First-principles data

compound	space group	system	method	remark	result
amorphous In-Ga-Zn oxide (In:Ga:Zn = 2:3:1)	-	O atom (bonded to 1 In and 2 Zn; 3.09 Å from the defect) at an O vacancy (charge +2; the missing O was bonded to 2 In and 2 Ga; nearest metals Ga at 2.4 Å, In at 2.5 Å, Ga at 2.6 Å, In at 2.9 Å and In at 3.6 Å)	LAK on r2SCAN geometries	such values missed their lab check; a learned potential made the glass	¹⁷O C_Q -4.71 MHz
Ti2AlC	P63/mmc	In migration by the vacancy mechanism, on Al's site, paired with a vacancy of Al	RPBE on r2SCAN geometries	the same calculation in r2SCAN missed its lab check; diffusion in real samples may be far faster	equilibrium-vacancy diffusion activation energy with μ_Al set to bulk Al 3.46 eV
zinc-blende Si$_{0.5}$Ge$_{0.5}$	F$\bar{4}$3m, #216	$\mathrm{V_{Si}}$–$\mathrm{B_{Si}}$ pair, alloy with ordered site occupancy, spin-only moment 1 μ_B at charge state -2, 0 μ_B at charge state -3	DD-r2SCAN	the spin is unsure; the same atoms are lower as another defect; the pair isn't bound at some charges	(2-/3-) defect level above the top of the valence band 1.09 eV; (2-/3-) defect level below the bottom of the conduction band 0.01 eV
amorphous In-Ga-Zn-O (In:Ga:Zn = 10:1:1)	-	In atom (bonded to 6 O; 3.98 Å from the defect) at an O vacancy holding two H (charge +2; as one H on metal and a hydroxyl; the missing O was bonded to 2 In and 1 Ga; nearest metals Ga at 1.8 Å, In at 2.0 Å, In at 2.3 Å, In at 3.2 Å and In at 3.5 Å)	r2SCAN	such values missed their lab check, which had only other elements; a learned potential made the glass	indium-115 quadrupolar coupling C_Q -227 MHz; η (EFG) 0.78
subsurface O interstitial at the Al-terminated NiAl(100) surface	-	O coverage 4.5 atoms/nm² (3 per cell), most weakly bound atom at its most stable site 2.15–4.3 Å below the surface, the rest staying adsorbed	rev-vdW-DF2	the layer reconstructs the surface, and other reconstructions may be lower; metastable, as a structure with a displaced host atom lies lower	O local vibrational mode (LVM) frequency, lowest of three, host frozen 318 cm⁻¹; frequency ν of the second stiffest of the three localized O modes with the host held fixed 435 cm⁻¹; O local vibrational mode (LVM) frequency, highest of three, host frozen 689 cm⁻¹
A-type lanthanum sesquioxide	-	$\mathrm{F_{O}}$–$\mathrm{Al_{La}}$ pair, net charge 0, electron spin 1/2, host O site with 6 bonds to La averaging 2.73 Å, symmetry close to C1	PBEsol on HSE06 geometries	the cell is far too small for this state	N↑ − N↓ summed over all Al atoms 0.00 electrons; N↑ − N↓ summed over all F atoms 0.00 electrons; N↑ − N↓ summed over all La atoms 0.58 electrons; N↑ − N↓ summed over all O atoms 0.42 electrons
bare Cu(100) surface	-	ordered monolayer of the phosphonic acid C11H26NO3P (R-PO(OH)2 → RPO3H* + ½ H2, R = 11-aminoundecyl), molecules packed at 4.51 per nm², 2 to a cell	optB88-vdW on rev-vdW-DF2 geometries	this kind of calculation missed its lab check; such changes were mostly too negative; noisy by about 0.05 eV	work function shift relative to the uncoated surface -0.28 eV
reactant complex (RC) for the abstraction Al(C$_{2}$H$_{5}$)$_{3}$(g) + NH$_{2}$(g) → Al(CH$_{3}$CH)(C$_{2}$H$_{5}$)$_{2}$(g) + NH$_{3}$(g)	-	doublet spin state	ωB97M-V//ωB97X-D3(BJ)	not checked against measurements	H − H(separated reactants) at 298 K -165.7 kJ mol⁻¹
ordered Hf$_{0.5}$Zr$_{0.5}$O$_{2}$	Pc, #7	$\mathrm{Y_{Zr}}$–$\mathrm{Sr_{Hf}}$ pair, polar orthorhombic phase, Hf and Zr in alternate (001) planes, charge -1, atom: Sr with 8 O at 2.34 to 2.92 Å, part of the defect	r2SCAN	-	Sr Bader charge q (ground state) 1.60 e
gallium mononitride	P6$_{3}$mc, #186	ordered alloy formed by replacing 1 out of every 8 Ga atoms with Al, wurtzite, charge-neutral Ga$_{7}$AlN$_{8}$ supercell, space group P3m1, uniaxial tension along [0001], other stress components relaxed	RPBE	-	true tensile stress at 13.8% strain 26.9 GPa; true tensile stress at 15% strain 24.3 GPa
4H-carborundum	-	$\mathrm{O_{i}}$–$\mathrm{Mg_{Si}}$ pair, lowest formation energy configuration for each q	HSE06	not checked against measurements	relaxation volume in charge state 0 15.9 Å³; formation energy sensitivity to equibiaxial tensile strain in the (001) plane for the defect with charge 0, ∂E$_{form}$/∂ε -335 meV/%; strain derivative of the defect formation energy for uniaxial stress along [100] (tensile strain positive), charge state 0, minimum over defect orientations -139 meV/%; strain sensitivity of the defect formation energy under [100] uniaxial tensile stress, signed maximum over orientations (q = 0) -120 meV/%
zinc-blende gallium monophosphide	F$\bar{4}$3m, #216	vanadium substituting for gallium, best-case growth conditions for incorporation, μ_V = -1.72 eV and μ_Ga = -0.93 eV with the elemental standard states as zero	r2SCAN with HSE06 band edges	not checked against measurements	formation energy at the VBM for charge state +2 1.84 eV; formation energy at the VBM for charge state 0 1.42 eV; formation energy at the VBM for charge state -1 3.12 eV; formation energy at the VBM for charge state -2 5.73 eV; defect formation enthalpy with the Fermi energy at midgap 1.42 eV
silicon dangling bond bonded to three N with B substituted for the silicon atom, near the interface of Si$_{3}$N$_{4}$ on the polar faces of GaN	-	5.1 Å into amorphous Si$_{3}$N$_{4}$ from interface 2 (N face, (000$\bar{1}$), of GaN)	HISS	one site in one model; not checked against measurements	passivation reaction energy (negative if exothermic) exchanging atoms with α-rhombohedral B and Si (Fermi level at mid-gap of GaN) -1.43 eV
Pt_Si near the interface of HfO$_{2}$/SiO$_{2}$ on Si-strained Si$_{0.75}$Ge$_{0.25}$(001)	-	d = 3.1 Å into Si$_{0.75}$Ge$_{0.25}$, measured from interface 1 (SiO$_{2}$ on the upper (001) face of Si$_{0.75}$Ge$_{0.25}$)	HISS	one site in one model; shallow levels aren't counted	preferred charge state in the p-type limit (Fermi level at the Si$_{0.75}$Ge$_{0.25}$ VBM) 0.00 e; lowest-energy charge state with the Fermi level at the Si$_{0.75}$Ge$_{0.25}$ CBM -1 e
gaseous LaCp(SiH3)	-	name: (cyclopentadienyl)(silyl)lanthanum	ωB97M-V//ωB97X-D3(BJ)	not checked against measurements; a ground state's spin is unsure; spin-contaminated	EA_adiab 0.80 eV
SrO-ended tetragonal SrTiO$_{3}$(001) after HCl adsorption at 14.9 per nm² on the bare surface	-	1.21 nm² supercell	HSE06//r2SCAN+rVV10	a lower structure may exist; a rebuilt layer, which a real surface needn't reach	shift of the vacuum level from the unmodified surface, relative to the potential deep in the slab 4.34 eV
diamond-cubic Ge	Fd-3m	Nb on Ge's site, at the measured lattice, charge -1, spin 1, about Td symmetry, nucleus: Nb with 4 Ge at 2.53 Å, part of the defect and with the most spin	HSE06	transition-metal guests' couplings missed their lab check; much of the isotropic part may be the PAW potential's error; the PAW potential put a test molecule's isotropic part far off; the orbital term is left out, and may be large	⁹³Nb isotropic hyperfine coupling constant -48.6 MHz
O vacancy near the interface of SiO$_{2}$ on polar GaN surfaces	-	3.0 Å into the amorphous SiO2 from interface 1, the Ga face, (0001), of GaN against SiO2, total charge 0, reaction: Si-Si + H2O → Si-OH + H-Si	RPBE	one path at one site in one model; may include a change elsewhere in the stack; not checked against measurements	formation energy of the initial state from the neutral site and gas-phase H$_{2}$O 0.28 eV; energy of the transition state with respect to the neutral site plus free H$_{2}$O 1.26 eV; energy of the final state with respect to the neutral site plus free H$_{2}$O -0.58 eV
fluorinated monoclinic HfO2(-111), with 18.3 F per nm²	-	recoil ejection of HfF from the surface, kick 25° from the outward normal at a random open azimuth to the group HfF as a whole, which has 3 Hf-O and 4 Hf-F bonds to the surface and whose Hf lies 1.78 Å below the highest atom, 1.31 nm² cell at 0 K, one trajectory after a recoil of 13.0 eV, the departing fragment being the kicked atoms with any ligands that hung on them, less any that have broken away	r2SCAN molecular dynamics	may be off, as the trajectory didn't conserve energy well	kinetic energy of the departing fragment along the surface normal at t = 18.22 fs 9.28 eV; kinetic energy of the departing fragment along the surface normal at t = 35.48 fs 7.49 eV; kinetic energy of the departing fragment along the surface normal at t = 53.48 fs 6.08 eV; kinetic energy of the departing fragment along the surface normal at t = 74.48 fs 4.59 eV; kinetic energy of the departing fragment along the surface normal at t = 101.36 fs 2.48 eV; kinetic energy of the departing fragment along the surface normal at t = 140.9 fs 1.55 eV
wurtzite AlN	P63mc	Si on Al's site next to Zr on Al's site, charge 0, spin 1, about C1 symmetry, nucleus: Al with 4 N at 1.84 to 1.90 Å, 3.22 Å from the atom with the most spin	HSE06	-	²⁷Al nuclear quadrupole coupling constant (NQCC) -2.99 MHz; quadrupole asymmetry parameter 0.80; atomic spin population (Voronoi partitioning) 0.015 electrons; local s-channel spin population (PAW-sphere projection) 0.002 electrons; site-projected net spin of p character (PAW sphere) 0.004 electrons; d contribution to the site's PAW-sphere spin magnetisation 0.001 electrons
monoclinic zirconium(IV) oxide	-	$\mathrm{Ta_{Zr}}$–$\mathrm{Sr_{Zr}}$ pair, charge 0, spin 1/2, about C1 symmetry, nucleus: Zr with 7 O at 2.03 to 2.47 Å, 2.04 Å from the atom with the most spin	HSE06	this charge is never the stable one	quadrupole interaction constant eQV_zz/h for zirconium-91 29.8 MHz; quadrupole asymmetry parameter 0.44; atomic spin population (Voronoi partitioning) -0.018 electrons; local s-channel spin population (PAW-sphere projection) -0.003 electrons; site-projected net spin of p character (PAW sphere) -0.001 electrons; d contribution to the site's PAW-sphere spin magnetisation -0.013 electrons
gas-phase dissociative electron attachment e⁻ + BMe2(dmp) → BMe2⁻ + dmp	-	dmp: 3-dimethylaminopropyl	CCSD(T)//ωB97X-D3(BJ)	not checked against measurements	thermochemical threshold E$_{th}$(0 K) 4.86 eV
SiO$_{2}$ in a low-density amorphous state	-	reaction Si-O + H2 → Si-H + H-O of one molecule with one Si-O bond, one typical bond, r = 1.61 Å, θ(Si–O–Si) = 125°, nearest neighbors of attacked Si: 4 O, of leaving O: 2 Si	PBE0-D3(BJ) on r2SCAN+rVV10 geometries	the glass is a bond-switching model; leaves out any barrier to the bond's final parting	calculated supercell bandgap at the Γ point in the transition state 7.12 eV
loss of one H atom from adsorbed (CH$_{3}$)$_{3}$CNH$_{2}$ to the Ir(111) surface, leaving CH$_{3}$C(CH$_{2}$)(CH$_{3}$)NH$_{2}$* and H*, at a PF$_{3}$ precoverage of 2.9 per nm²	-	supercell area of 1.03 nm²	r2SCAN+rVV10//rev-vdW-DF2	the same calculation in rev-vdW-DF2 missed its lab check on clean surfaces' barriers; any barrier to entering the layer is left out	apparent activation energy relative to the gas-phase reactant -1.12 eV
zinc-blende indium monophosphide	F$\bar{4}$3m, #216	$\mathrm{H_{i}}$–$\mathrm{Cd_{In}}$ pair, lowest formation energy configuration for each q	r2SCAN	-	lowest principal value of the force dipole tensor at defect charge q = 0 (positive when it dilates the crystal) 4.3 eV; intermediate eigenvalue of the elastic dipole tensor in charge state 0 (positive for lattice expansion) 4.3 eV; elastic dipole tensor, max. principal value (q = 0, > 0 for expansion) 5.2 eV
Si(100)-(2×1):H (one H per dimer atom)	-	reaction Si-H* + PCl3 → Si-PCl2* + HCl (ligand exchange on a hydrogen-ended surface), cell area 1.18 nm²	r2SCAN+rVV10	-	outward dipole moment of the cell at the transition state relative to the unreacted surface -0.46 e Å; Hirshfeld net atomic charge of the reacting silicon in the activated complex 0.03 e; Hirshfeld net atomic charge of the reacting hydrogen in the activated complex -0.04 e; Hirshfeld net atomic charge of the reacting phosphorus in the activated complex 0.27 e; Hirshfeld net atomic charge of the reacting chlorine in the activated complex -0.22 e; Δμ$_{⊥}$ per cell after the step vs. the surface before it (positive outward, any gas product removed) -0.18 e Å
BCl$_{3}$ on Si-H- and NH-terminated β-Si$_{3}$N$_{4}$(0001) (6.0 and 6.0 per nm², respectively)	-	non-dissociative adsorption, θ = 0.67 nm⁻²	RPBE-D3//r2SCAN+rVV10	not checked against measurements	adsorption energy (negative if bound) -0.48 eV
clean (001) surface of tetragonal, β-Mo$_{2}$N-structured W$_{2}$N	-	ordered monolayer of the amine C4H11N (R-NH2 → RNH2*, R = butyl), molecules packed at 3.64 per nm², 2 to a cell	rev-vdW-DF2	not checked against measurements	work function of the bare surface 4.23 eV
amorphous InGaZnO$_{4}$ (a-InGaZnO$_{4}$)	-	O atom (bonded to 1 In, 1 Ga and 1 Zn; 1.76 Å from the defect) at interstitial H (charge +1; as a hydroxyl; nearest metals Ga at 2.3 Å, In at 2.5 Å, Zn at 2.5 Å, In at 2.8 Å and In at 3.4 Å)	LAK on r2SCAN geometries	such values missed their lab check; a learned potential made the glass; includes a lasting rearrangement of the glass	¹⁷O C_Q 3.70 MHz
amorphous indium zinc oxide with an atomic In:Zn ratio of 2:1	-	O atom (bonded to 4 In; 2.47 Å from the defect) at interstitial H (charge -1; as a hydroxyl; nearest metals Zn at 2.4 Å, In at 2.5 Å, Zn at 2.8 Å, Zn at 2.8 Å and Zn at 2.9 Å)	r2SCAN	such values missed their lab check; a learned potential made the glass; it may ionize in a larger cell; metals trap two of the electrons, and in HSE06 such forms are almost never as stable as charge +1; includes a lasting rearrangement of the glass	¹⁷O C_Q 3.20 MHz; η (EFG) 0.43
the reaction MoO2Br2* + Si* → MoO2Br* + SiBr* on Mo(321) precovered with 5.4 Si per nm²	-	1.11 nm² cell	harmonic transition-state theory on r2SCAN+rVV10//rev-vdW-DF2	the same calculation in rev-vdW-DF2 missed its lab check on clean surfaces' barriers; it may split as it lands; may be too fast, as any rise to the separated fragments isn't counted	log10 of the forward rate coefficient in s⁻¹ per surface site at 200 °C, for unit coverages of the reactants 4.6; log10 of the forward rate coefficient in s⁻¹ per surface site at 300 °C, for unit coverages of the reactants 6.1; log10 of the forward rate coefficient in s⁻¹ per surface site at 400 °C, for unit coverages of the reactants 7.1
abstraction RhCl3(g) + GeH3(g) → RhCl2(g) + GeH3Cl(g)	-	-	ωB97X-D3(BJ)	a ground state's spin is unsure	length of the reacting Rh–Cl bond in the first reactant 2.16 Å; BO_Mayer(Rh–Cl) of the reacting bond in reactant 1 1.09; Hirshfeld charge of Rh in the first reactant 0.47 e